DFT results

HSE gives wurtzite Al0.83Sc0.17N with La on 4.17% of the cation sites (stress-free, one quasi-random Al38Sc8La2N48 cell) a basal-plane static dielectric constant at fixed strain of 9.31 and a static relative permittivity ε_r along c at constant strain of 11.61.
r2SCAN+rVV10 predicts that wurtzite AlN with Gd on 33.3% of the cation sites ((0001) film at +2% biaxial strain, one quasi-random Al32Gd16N48 cell) (remark: not checked against measurements) has a basal-plane static dielectric constant at fixed strain of 11.21 and a static relative permittivity ε_r along c at constant strain of 14.81.
r2SCAN+rVV10 gives wurtzite Zn0.67Mg0.33O with uncompensated vacancies on 2.08% of the O sites (stress-free, one quasi-random Zn32Mg16O47 cell) (remark: not checked against measurements) a basal-plane static dielectric constant at fixed strain of 7.62 and a static relative permittivity ε_r along c at constant strain of 8.54.
r2SCAN+rVV10 predicts that wurtzite ZnO doped with 66.7% Mg on the cation sites ((0001) film at -1% biaxial strain, one quasi-random Mg32Zn16O48 cell) (remark: not checked against measurements) has a basal-plane static dielectric constant at fixed strain of 6.10 and a static relative permittivity ε_r along c at constant strain of 7.06.
GGA-PBEsol predicts that wurtzite GaN with Y on 8.33% of the cation sites ((0001) film at +3% biaxial strain, one quasi-random Ga44Y4N48 cell) (remark: not checked against measurements) has a basal-plane static dielectric constant at fixed strain of 11.81 and a static relative permittivity ε_r along c at constant strain of 13.11.
GGA-PBEsol gives wurtzite AlN with Y on 8.33% of the cation sites, with the dopants confined to every second basal plane (stress-free, Al44Y4N48 cell) a basal-plane static dielectric constant at fixed strain of 9.04 and a static relative permittivity ε_r along c at constant strain of 10.63.
GGA-PBEsol gives wurtzite ZnO with Li on 25% of the cation sites and Al on 25% of the cation sites (stress-free, one quasi-random Zn24Li12Al12O48 cell) (remark: not checked against measurements) a basal-plane static dielectric constant at fixed strain of 8.95 and a static relative permittivity ε_r along c at constant strain of 9.45.
r2SCAN+rVV10 predicts that Zn/Ge co-substituted wurtzite AlN with cation-site fractions of 12.5% Zn and 12.5% Ge (stress-free, one quasi-random Al36Zn6Ge6N48 cell) has a basal-plane static dielectric constant at fixed strain of 8.50 and a static relative permittivity ε_r along c at constant strain of 9.76.
HSE gives Zn/Si co-substituted wurtzite AlN with cation-site fractions of 16.7% Zn and 16.7% Si (stress-free, one quasi-random Al32Zn8Si8N48 cell) a basal-plane static dielectric constant at fixed strain of 8.45 and a static relative permittivity ε_r along c at constant strain of 9.64.
HSE predicts that wurtzite Al0.75Sc0.25N doped with 16.7% La on the cation sites (stress-free, one quasi-random Al28Sc12La8N48 cell) has a basal-plane static dielectric constant at fixed strain of 12.22 and a static relative permittivity ε_r along c at constant strain of 15.68.
HSE gives wurtzite Al0.75Sc0.25N with Zn on 4.17% of the cation sites and O on 4.17% of the anion sites (stress-free, one quasi-random Al34Sc12Zn2N46O2 cell) a basal-plane static dielectric constant at fixed strain of 9.01 and a static relative permittivity ε_r along c at constant strain of 11.98.
GGA-PBEsol gives wurtzite AlN doped with 33.3% Y on the cation sites ((0001) film at -2% biaxial strain, one quasi-random Al32Y16N48 cell) (remark: not checked against measurements) a basal-plane static dielectric constant at fixed strain of 10.88 and a static relative permittivity ε_r along c at constant strain of 13.28.
r²SCAN gives the wurtzite polymorph of GaN with P substituting for 4.17 of every 100 anions (stress-free, Ga48P2N46 cell) (remark: not checked against measurements) a basal-plane static dielectric constant at fixed strain of 9.93 and a static relative permittivity ε_r along c at constant strain of 11.09.
r2SCAN+rVV10 gives Si-substituted wurtzite Al0.75Sc0.25N (cation-site fraction 6.25%) with compensating cation vacancies (cation-site fraction 2.08%) ((0001) film at +1% biaxial strain, one quasi-random Al32Sc12Si3N48 cell) (remark: not checked against measurements) a basal-plane static dielectric constant at fixed strain of 9.41 and a static relative permittivity ε_r along c at constant strain of 12.83.
r²SCAN predicts that wurtzite AlN with Ca on 16.7% of the cation sites and Hf on 16.7% of the cation sites ((0001) film at +1% biaxial strain, one quasi-random Al32Ca8Hf8N48 cell) (remark: not checked against measurements) has a basal-plane static dielectric constant at fixed strain of 9.83 and a static relative permittivity ε_r along c at constant strain of 13.13.
HSE predicts that Mg/Hf co-substituted wurtzite Al0.75Sc0.25N with cation-site fractions of 8.33% Mg and 8.33% Hf (stress-free, one quasi-random Al28Sc12Hf4Mg4N48 cell) has a basal-plane static dielectric constant at fixed strain of 9.30 and a static relative permittivity ε_r along c at constant strain of 13.58.
r2SCAN+rVV10 predicts that wurtzite AlN with Ca on 16.7% of the cation sites and Ti on 16.7% of the cation sites ((0001) film at 0% biaxial strain, one quasi-random Al32Ca8Ti8N48 cell) (remark: not checked against measurements) has a basal-plane static dielectric constant at fixed strain of 10.16 and a static relative permittivity ε_r along c at constant strain of 12.68.
HSE gives wurtzite Al0.83Sc0.17N doped with 4.17% Gd on the cation sites (stress-free, one quasi-random Al38Sc8Gd2N48 cell) a basal-plane static dielectric constant at fixed strain of 8.90 and a static relative permittivity ε_r along c at constant strain of 11.20.
r2SCAN+rVV10 gives wurtzite AlN doped with 4.17% B on the cation sites ((0001) film at 0% biaxial strain, one quasi-random Al46B2N48 cell) (remark: not checked against measurements) a basal-plane static dielectric constant at fixed strain of 7.99 and a static relative permittivity ε_r along c at constant strain of 9.32.
GGA-PBEsol gives Be/Sn co-substituted wurtzite GaN with cation-site fractions of 16.7% Be and 16.7% Sn (stress-free, one quasi-random Ga32Be8Sn8N48 cell) (remark: not checked against measurements) a basal-plane static dielectric constant at fixed strain of 11.39 and a static relative permittivity ε_r along c at constant strain of 12.74.
r²SCAN predicts that wurtzite AlN with Be on 16.7% of the cation sites and Ti on 16.7% of the cation sites (stress-free, one quasi-random Al32Be8Ti8N48 cell) has a basal-plane static dielectric constant at fixed strain of 10.32 and a static relative permittivity ε_r along c at constant strain of 13.96.
GGA-PBEsol gives w-Ga0.75Sc0.25N with 12.5% O on the anion sublattice and 4.17% compensating vacancies on the cation sublattice (stress-free, one quasi-random Ga34Sc12N42O6 cell) (remark: not checked against measurements) a basal-plane static dielectric constant at fixed strain of 10.49 and a static relative permittivity ε_r along c at constant strain of 12.94.
r2SCAN+rVV10 predicts that wurtzite GaN with Mg on 8.33% of the cation sites and Hf on 8.33% of the cation sites (stress-free, one quasi-random Ga40Mg4Hf4N48 cell) (remark: not checked against measurements) has a basal-plane static dielectric constant at fixed strain of 9.87 and a static relative permittivity ε_r along c at constant strain of 11.88.
GGA-PBEsol gives wurtzite AlN doped with 16.7% Lu on the cation sites ((0001) film at 0% biaxial strain, one quasi-random Al40Lu8N48 cell) (remark: not checked against measurements) a basal-plane static dielectric constant at fixed strain of 9.11 and a static relative permittivity ε_r along c at constant strain of 11.38.
r2SCAN+rVV10 gives wurtzite GaN doped with 16.7% La on the cation sites ((0001) film at +3% biaxial strain, one quasi-random Ga40La8N48 cell) (remark: not checked against measurements) a basal-plane static dielectric constant at fixed strain of 13.87 and a static relative permittivity ε_r along c at constant strain of 14.84.
GGA-PBEsol predicts that wurtzite Al0.67Sc0.33N doped with 8.33% B on the cation sites ((0001) film at -1% biaxial strain, one quasi-random Al28Sc16B4N48 cell) (remark: not checked against measurements) has a basal-plane static dielectric constant at fixed strain of 10.66 and a static relative permittivity ε_r along c at constant strain of 17.19.
r2SCAN+rVV10 predicts that wurtzite AlN doped with 8.33% Sc on the cation sites ((0001) film at -1% biaxial strain, one quasi-random Al44Sc4N48 cell) (remark: not checked against measurements) has a basal-plane static dielectric constant at fixed strain of 8.04 and a static relative permittivity ε_r along c at constant strain of 9.70.
HSE predicts that Mg/Hf co-substituted wurtzite Al0.67Sc0.33N with cation-site fractions of 4.17% Mg and 4.17% Hf (stress-free, one quasi-random Al28Sc16Hf2Mg2N48 cell) has a basal-plane static dielectric constant at fixed strain of 9.40 and a static relative permittivity ε_r along c at constant strain of 13.44.
r²SCAN gives wurtzite AlN with Be on 8.33% of the cation sites and Ge on 8.33% of the cation sites (stress-free, one quasi-random Al40Be4Ge4N48 cell) a basal-plane static dielectric constant at fixed strain of 8.27 and a static relative permittivity ε_r along c at constant strain of 9.78.
r²SCAN gives lanthanum-doped wurtzite AlN (16.7% of cation sites) with dopants only in alternate basal planes (stress-free, Al40La8N48 cell) a basal-plane static dielectric constant at fixed strain of 11.57 and a static relative permittivity ε_r along c at constant strain of 11.65.
r²SCAN predicts that wurtzite AlN with C on 2.08% of the anion sites and O on 2.08% of the anion sites (stress-free, Al48CN46O cell) has a basal-plane static dielectric constant at fixed strain of 7.77 and a static relative permittivity ε_r along c at constant strain of 9.63.
r²SCAN gives wurtzite AlN doped with 41.7% Sc on the cation sites ((0001) film at +3% biaxial strain, one quasi-random Al28Sc20N48 cell) (remark: not checked against measurements) a basal-plane static dielectric constant at fixed strain of 10.32 and a static relative permittivity ε_r along c at constant strain of 19.53.